[PBEsol] BaCa2Sn in Cmcm, (001) surface, 9.0 Å film: density of electronic states g(E) within roughly 0.2 eV on either side of the Fermi level = 1.257 states/eV per atom